DFT results

Hf2CuAs4 (space group P-4m2), nickel atom occupying a copper lattice site, 1 in 4 | PBEsol | substitution energy -0.64 eV
zinc blende AlN, tellurium atom occupying an aluminum lattice site, 1 in 27 | MACE-MPA-0 (machine-learned potential) | substitution energy 6.95 eV